Calculated properties

When La$_{2}$CoGa [R3m, rhombohedral] is calculated with r2SCAN meta-GGA, the lowest optical phonon at the zone centre (negative if imaginary) is 95.82 cm⁻¹.

We ran MACE-MPA-0 (machine-learned potential) on Sr2BiNbO6 [R-3] and found that its lowest optical phonon at the zone centre (negative if imaginary) is 28.85 cm⁻¹.